At the r2SCAN level, barium copper oxide (BaCu4O5) (P4/m, tetragonal) shows a formation enthalpy of -1.17 eV atom⁻¹.
According to r2SCAN, titanium manganese nitride (Ti3Mn2N) (R32, rhombohedral) has a formation enthalpy of -0.68 eV atom⁻¹.
According to r2SCAN, NiTi2NbN5 (P-1) has a formation enthalpy of -1.09 eV atom⁻¹.
At the BEEF-vdW level, B2MoO6Sc (C2/c, monoclinic) shows a formation enthalpy of -2.47 eV atom⁻¹.